Computed values

1. Ni3GeS [#26]: r2SCAN nickel 3d occupation number per atom 8.8, DOS-weighted average of E − EF over occupied Ni 3d states -2.35 eV, germanium 4s occupation number per atom 1.5, DOS-weighted average of E − EF over occupied Ge 4s states -9.72 eV, germanium 4p occupation number per atom 3.0, DOS-weighted average of E − EF over occupied Ge 4p states -4.28 eV
2. Sr2CmSbO6 [P21/c]: r2SCAN antimony 5p occupation number per atom 1.1, DOS-weighted average of E − E_VBM over occupied Sb 5p states -5.11 eV, oxygen 2p occupation number per atom 5.1, DOS-weighted average of E − E_VBM over occupied O 2p states -2.82 eV
3. Na2CaNpO4 [#10]: r2SCAN+U neptunium 6d occupation number per atom 1.5, DOS-weighted average of E − E_VBM over occupied Np 6d states -3.91 eV, neptunium 5f occupation number per atom 3.8, DOS-weighted average of E − E_VBM over occupied Np 5f states -1.09 eV, oxygen 2p occupation number per atom 5.0, DOS-weighted average of E − E_VBM over occupied O 2p states -3.09 eV
4. Zr7O8N4 [#2]: r2SCAN zirconium 4d occupation number per atom 1.8, DOS-weighted average of E − E_VBM over occupied Zr 4d states -3.57 eV, oxygen 2p occupation number per atom 4.9, DOS-weighted average of E − E_VBM over occupied O 2p states -3.50 eV, nitrogen 2p occupation number per atom 4.2, DOS-weighted average of E − E_VBM over occupied N 2p states -1.84 eV